First-principles data

* Cl$_{2}$O$_{8}$Se$_{3}$Sr$_{3}$ (Pnma): r²SCAN energy offset between the first and second valence bands 0.00 eV